Crystal	Symmetry	Case	Functional	Remark	Result	expt.
Cd2Hg2Zn4SeS7	Pm	-	HSE06	doubtful: it includes the strain energy of another functional's geometry	formation energy referenced to the R3m phases of CdHgZn2S4 and CdHgZn2Se4 0.065 meV per atom	-
Hf2Zr3TiFeSe2	Cm	-	HSEsol	doubtful: it includes the strain energy of another functional's geometry	formation energy referenced to the P31m phases of Hf3Zr3FeSe2 and Zr3Ti3FeSe2 29.91 meV per atom	-
Co3NiCu3	Fmm2	-	PBEsol	-	cell length a 3.508 angstrom; b lattice parameter 3.509 angstrom; unit-cell parameter c 24.55 angstrom; theoretical density 9.367 g cm⁻³; mean distance to the closest neighbouring atom 2.431 angstrom; mean bond length at the Co site for 12-fold coordination 2.462 angstrom	-
V2Ir3Zn	P4/mmm	Au atom occupying a Zn lattice site, 1 of 4 replaced	r²SCAN+D3(BJ)	-	energy of substitution 1.5 eV	-
W2MnB2	P4/mbm	neutral interstitial H atom, 30-atom host supercell	PBEsol	not the ground state	maximum host-atom displacement 0.098 angstrom	-
MgAg2SnTeSe3	Cm	-	HSE12s	doubtful: it includes the strain energy of another functional's geometry	formation energy referenced to the I-42m phases of MgAg2SnTe4 and MgAg2SnSe4 6.678 meV per atom	-
(101)-oriented MnGe2 surface	I4/mcm	thickness t = 13.2 Å	r2SCAN	-	magnetization M 0.9 μB per atom	-
GeSi2	P63/mmc	neutral interstitial Ge, supercell size: 36 atoms, chemical potential limit: Si-rich	LDA	doubtful: it includes the strain energy of another functional's geometry	defect formation enthalpy ΔHf 2.5 eV	-
TiMoSiC3	P3m1	neutral antisite C on the Mo sublattice (site 1 of 2), 48-atom supercell, referenced to the pure elements	r²SCAN+SOC	doubtful: it includes the strain energy of another functional's geometry	defect formation enthalpy ΔHf 1.5 eV	-
Nb2C	P-3m1	-	SCAN+rVV10	-	density of states N(E) averaged over approximately EF ± 0.4 eV 0.445 states/eV per atom	-
Mg2Cd3Zn3S8	Pm	Be substituting for Mg (site 2 of 2), 1 in 4	SevenNet-l3i5+D3(BJ) (machine-learned potential)	-	energy of substitution 1.1 eV	-
Ag3Cu2	I4/mmm	Li atom occupying a Cu lattice site, 1 of 10 replaced	PBEsol	doubtful	density of states N(E) averaged over approximately EF ± 0.4 eV 0.255 states/eV per atom	-
(001)-oriented perovskite YRuO3 surface	-	thickness t = 5.1 Å	HSE06	-	magnetization M 0.6 μB per atom	-
Cu4Sn3Pb5	P-43m	-	SOGGA	-	cell volume per atom 23 Å3/atom	-
CaScGa	P4/nmm	neutral Ca vacancy defect, 24-atom host supercell	HISS	-	density of states N(E) averaged over approximately EF ± 0.4 eV 0.619 states/eV per atom	-
La2H5	I41/amd	neutral interstitial C atom, supercell size: 28 atoms, chemical potential limit: H-rich	mBEEF	doubtful: it includes the strain energy of another functional's geometry	defect formation enthalpy ΔHf 0.8 eV	-
TaSe3	P21/m	2D slab, 1L	mBEEF	-	calculated bandgap 0.0 eV	bulk TaSe3 (P21/m): band gap 0 eV (a metal, no gap)
YCu2Al3	P6/mmm	Hg substituting for Al, 1 in 18	PBEsol	-	energy of substitution 0.3 eV	-
Zr2PdCu3In2	P-4m2	neutral antisite Zr on the In sublattice, 32-atom host supercell	HSE06	-	density of states N(E) averaged over approximately EF ± 0.4 eV 0.277 states/eV per atom	-
Ti4Nb3Pd	Pmmm	-	r2SCAN	-	cell length a 3.227 angstrom; b lattice parameter 4.571 angstrom; unit-cell parameter c 9.110 angstrom	-
Ca2SnS2O2	Pbam	-	MACE-MPA-0 (machine-learned potential)	-	Voigt–Reuss–Hill shear modulus 27.81 GPa; Hill-averaged Young's modulus 74.11 GPa; frequency of the highest optical mode at Γ in the computed cell 443.8 cm^-1; polycrystalline Poisson's ratio ν (Hill average) 0.332; polycrystalline longitudinal sound velocity 5.426 km/s; polycrystalline shear wave velocity 2.719 km/s	-
HfB2	-	(10-11) slab, film thickness ~15 Å	HSE06	-	calculated bandgap 0.0 eV	-
CaYAuGe	F-43m	Al substituting for Ge, 1 in 8	optB88-vdW	-	density of states N(E) averaged over approximately EF ± 0.4 eV 0.336 states/eV per atom	-
Ir3Co5	I4/mmm	Cu substituting for Co (next to 8 Co and 4 Ir), 1 in 20	r2SCAN	-	density of states N(E) averaged over approximately EF ± 0.4 eV 0.987 states/eV per atom; spin polarisation in the vicinity of the Fermi level -37.34 %; largest atomic spin magnetic moment 2.102 Bohr magnetons	-
(110)-oriented TiTa2NbC4 surface	P4/mmm	thickness t = 4.4 Å	r²SCAN+SOC	-	calculated bandgap 0.0 eV	-
NaBa3BiO6	R-3c	N atom occupying an O lattice site, 1 of 24 replaced	PBEsol	doubtful	calculated largest energy gap near the Fermi level 1.025 eV	-
CsRbCdSnTe4	I222	-	PBEsol	-	hole effective mass mh* harmonically averaged over directions 0.498 m₀; formation energy referenced to the I-42m phases of Rb2CdSnTe4 and Cs2CdSnTe4 3.121 meV per atom	-
(110)-oriented K2MnHgCl6 surface	P-1	thickness t = 7.2 Å	r²SCAN+rVV10	not the ground state	IP 6.4 eV	-
SrScCuSSe2	Cmcm	-	PET-MAD-S 1.6 (machine-learned potential)	-	bulk elastic modulus 59 GPa	-
Na3SbCo2O6	C2/m	(010) surface, 13.6 Å film	r²SCAN+rVV10	-	largest atomic spin magnetic moment 2.637 Bohr magnetons	-
Pd3In	Pm-3m	V substituting for In, 1 in 8	r2SCAN	-	density of states N(E) averaged over approximately EF ± 0.4 eV 0.626 states/eV per atom	-
W3Mo	C2/m	-	r2SCAN	-	density of states N(E) averaged over approximately EF ± 0.4 eV 0.469 states/eV per atom	-